With PBEsol+U, we obtain for Sb substituting for Mo in Ni2Mo3O8 in P63mc (1 in 6) a total magnetic moment per cell of 9 μB and a largest single-site spin moment (m_max) of 1.815 μB. With r²SCAN-L, we obtain for a Ge-for-Ga substitution in TiGa2F8 in C2/m, no. 12 (1 out of 6) a total magnetic moment per cell of 1 μB and a largest single-site spin moment (m_max) of 0.647 μB. Calculations on a Mo-for-Te substitution (site 1 of 3) in alpha-arsenic tritelluride in C2/m, no. 12 (1 out of 18) with rev-vdW-DF2 (remark: doubtful) yield a total magnetic moment per cell of 0.009 μB and a largest single-site spin moment (m_max) of 0.006 μB. With r2SCAN meta-GGA, we obtain for a Lu-for-Ba substitution in cubic barium fluoride in Fm-3m, no. 225 (1 out of 8) a total magnetic moment per cell of 1 μB and a largest single-site spin moment (m_max) of 0.024 μB. Calculations on a neutral N vacancy (next to 4 In) in ordered In0.5Al0.5N in R3m, no. 160 (32 atoms/cell) with r2SCAN meta-GGA (remark: doubtful: the moment doesn't fit the electron count, so bands are partly filled on this k-mesh) yield a total magnetic moment per cell of 0.625 μB and a largest single-site spin moment (m_max) of 0.051 μB. With r²SCAN+rVV10, we obtain for an Ir-for-Mg substitution in wurtzite-derived Mg2PN3 (1 out of 12) a total magnetic moment per cell of 1 μB and a largest single-site spin moment (m_max) of 0.506 μB. With r²SCAN+rVV10, we obtain for a vanadium-for-Li substitution in LiLa2FeO6 in R-3, no. 148 (1 out of 4) (remark: not the ground state) a total magnetic moment per cell of 14 μB and a largest single-site spin moment (m_max) of 3.143 μB. Calculations on a neutral Sr vacancy (8-fold site) in Sr3Cr2O8 in C2 (26-atom cell) with r²SCAN+rVV10 yield a total magnetic moment per cell of 2 μB and a largest single-site spin moment (m_max) of 0.798 μB.